Computed values

| Crystal | Space group | System | Functional | Remark | Result |
|---|---|---|---|---|---|
| trigonal SnV2S5Te | #156 | constrained to the SnMo2S5Te lattice | PBEsol+DMFT | - | largest long-lived d-shell local moment in the paramagnetic state 0.641 μB; largest equal-time local magnetic moment of any d shell 1.907 μB; QP mass enhancement 1.608 |
| Ti2Cr2CN3 | Cmm2 | +1% uniaxial strain along [001] | PBEsol+DMFT | - | largest long-lived d-shell local moment in the paramagnetic state 2.499 μB; largest equal-time local magnetic moment of any d shell 2.871 μB |
| MnB4 | Pnnm | - | PBEsol+DMFT | - | largest long-lived d-shell local moment in the paramagnetic state 0.443 μB; largest equal-time local magnetic moment of any d shell 1.793 μB; QP mass enhancement 1.883 |
| tetragonal Pd3Ni5 | #123 | - | PBEsol+DMFT | - | largest long-lived d-shell local moment in the paramagnetic state 0.592 μB; largest equal-time local magnetic moment of any d shell 1.053 μB; QP mass enhancement 2.673 |
| orthorhombic Co5GaC2 | #71 | ε_biax = +1% in the (001) plane, all other strains zero | PBEsol+DMFT | - | largest long-lived d-shell local moment in the paramagnetic state 0.491 μB; largest equal-time local magnetic moment of any d shell 1.528 μB; QP mass enhancement 1.565 |
| monoclinic Sr2MnWO6 | #14 | (100) in-plane biaxial strain of +0.8% | PBEsol+DMFT | not the ground state | largest long-lived d-shell local moment in the paramagnetic state 4.803 μB; largest equal-time local magnetic moment of any d shell 4.824 μB |
| Y3Mn3Zn2N2 | R-3m | - | PBEsol+DMFT | - | largest long-lived d-shell local moment in the paramagnetic state 3.576 μB; largest equal-time local magnetic moment of any d shell 3.729 μB |
| ZrTi5Ga2O2 | Amm2 | - | PBEsol+DMFT | - | largest long-lived d-shell local moment in the paramagnetic state 0.177 μB; largest equal-time local magnetic moment of any d shell 1.617 μB; QP mass enhancement 1.216 |
| Ti5MoFe6 | Immm | - | PBEsol+DMFT | - | largest long-lived d-shell local moment in the paramagnetic state 0.463 μB; largest equal-time local magnetic moment of any d shell 1.772 μB; QP mass enhancement 1.506 |
| CoCu5Pd3 | Imm2 | - | PBEsol+DMFT | - | largest long-lived d-shell local moment in the paramagnetic state 1.762 μB; largest equal-time local magnetic moment of any d shell 1.903 μB |
| tetragonal Fe4PdAl5 | #123 | - | PBEsol+DMFT | - | largest long-lived d-shell local moment in the paramagnetic state 0.678 μB; largest equal-time local magnetic moment of any d shell 1.761 μB; QP mass enhancement 1.668 |
| cubic VAg3 | #221 | - | PBEsol+DMFT | - | largest long-lived d-shell local moment in the paramagnetic state 3.557 μB; largest equal-time local magnetic moment of any d shell 3.668 μB |
| monoclinic TiW2NiSi4 | #6 | - | PBEsol+DMFT | - | largest long-lived d-shell local moment in the paramagnetic state 0.130 μB; largest equal-time local magnetic moment of any d shell 1.624 μB; QP mass enhancement 1.057 |
| orthorhombic PtCo5Al6 | #65 | - | PBEsol+DMFT | - | largest long-lived d-shell local moment in the paramagnetic state 0.320 μB; largest equal-time local magnetic moment of any d shell 1.353 μB; QP mass enhancement 1.600 |
| IrNi5 | P-62m | at 16 GPa | PBEsol+DMFT | - | largest long-lived d-shell local moment in the paramagnetic state 0.245 μB; largest equal-time local magnetic moment of any d shell 1.052 μB; QP mass enhancement 1.644 |
| orthorhombic Pd6CoAl2 | #69 | (001) in-plane biaxial strain of -2% | PBEsol+DMFT | - | largest long-lived d-shell local moment in the paramagnetic state 1.862 μB; largest equal-time local magnetic moment of any d shell 1.968 μB |
| tetragonal La2FeAlO6 | #123 | - | PBEsol+DMFT | - | largest long-lived d-shell local moment in the paramagnetic state 4.627 μB; largest equal-time local magnetic moment of any d shell 4.661 μB |
| orthorhombic Mn4FeNi3 | #47 | - | PBEsol+DMFT | - | largest long-lived d-shell local moment in the paramagnetic state 3.484 μB; largest equal-time local magnetic moment of any d shell 3.647 μB |
| tetragonal NbSbTe | #129 | constrained to the PuSbTe lattice | PBEsol+DMFT | - | largest long-lived d-shell local moment in the paramagnetic state 0.535 μB; largest equal-time local magnetic moment of any d shell 1.872 μB; QP mass enhancement 1.345 |
| rhombohedral AgNi2IO6 | #146 | ε_biax = +2% in the (0001) plane, all other strains zero | PBEsol+DMFT | not the ground state | largest long-lived d-shell local moment in the paramagnetic state 1.914 μB; largest equal-time local magnetic moment of any d shell 1.940 μB |
| tetragonal Co2PtNi2Al5 | #99 | 9% unlike-species pairs, P4mm ordering | PBEsol+DMFT | - | largest long-lived d-shell local moment in the paramagnetic state 0.217 μB; largest equal-time local magnetic moment of any d shell 1.323 μB; QP mass enhancement 1.277 |
| infinite-layer SrCuO2 | - | at p = 2 GPa | PBEsol+DMFT | - | largest long-lived d-shell local moment in the paramagnetic state 0.170 μB; largest equal-time local magnetic moment of any d shell 0.754 μB; QP mass enhancement 1.643 |
| cubic TaCo2 | #227 | - | PBEsol+DMFT | - | largest long-lived d-shell local moment in the paramagnetic state 0.228 μB; largest equal-time local magnetic moment of any d shell 1.478 μB; QP mass enhancement 1.361 |
| tetragonal V3Zn2 | #139 | +1.5% uniaxial strain parallel to [110] | PBEsol+DMFT | - | largest long-lived d-shell local moment in the paramagnetic state 0.357 μB; largest equal-time local magnetic moment of any d shell 1.980 μB; QP mass enhancement 1.407 |